| formula | functional | remark | activation energy (E_a) relative to the adsorbed reactant state [eV] |
|---|---|---|---|
| *CH₃C(CH₂)C(CH₂)CH₂ → *CH₃C(CH)C(CH₂)CH₂ + *H over Ru(10-15) | RPBE//rev-vdW-DF2 | - | 0.72 |
| CHCCCCH* → CHCCC* + CH* on Mo(110) | rev-vdW-DF2 | this method missed its lab check | 0.53 |